Crystal; Space group; Method; Mean net atomic charge of Zn from Bader analysis [e]; Mean net atomic charge of C from Bader analysis [e]; Mean net atomic charge of O from Bader analysis [e]; Mean net atomic charge of N from Bader analysis [e]; Mean net atomic charge of H from Bader analysis [e]
C14H12N6O6Zn; P21/c; r2SCAN+rVV10; 1.39; 0.57; -1.26; -1.00; 0.35